monoclinic P21/c Hf0.5Zr0.5O2 with 6.25% cation-site La doping and 1.56% of O sites vacant for charge compensation, 0% biaxial strain relative to the polar phase's (111) plane, lowest-energy orientation for this phase, one Hf15Zr15La2O63 SQS cell / r²SCAN+rVV10 (remark: the monoclinic phase is strongly distorted) / volume per cation site 33.32 Å³ / mean in-plane stress (positive if tensile) -7.7 GPa